Computed values

- C40 molybdenum disilicide, substitutional Br on the Si site (Br_Si): DD-RSH-CAM (remark: this charge state isn't settled) nearest-neighbor Br-Mo distance (charge state +1) 2.48 angstrom, Δr(Br) from the lattice site, q = +1 0.17 angstrom, nearest-neighbor Br-Mo distance (charge state -1) 2.49 angstrom, Δr(Br) from the lattice site, q = -1 0.18 angstrom, nearest-neighbor Br-Mo distance (charge state -3) 2.60 angstrom, Δr(Br) from the lattice site, q = -3 0.13 angstrom
- 2H-MoS2 (space group P63/mmc), Br on S's site: DD-RSH-CAM nearest-neighbor Br-Mo distance (charge state 0) 2.58 angstrom, Δr(Br) from the lattice site, q = 0 0.30 angstrom, nearest-neighbor Br-Mo distance (charge state -1) 2.65 angstrom, Δr(Br) from the lattice site, q = -1 0.32 angstrom